Simulation summary

Within rVV10, a sheet of WMoO6 (Pmc21) (3 layers) is found to have an avg. NN distance rNN of 1.791 Å, a thickness between the outermost atoms of 20.67 Å and an average interlayer spacing of 7.129 Å.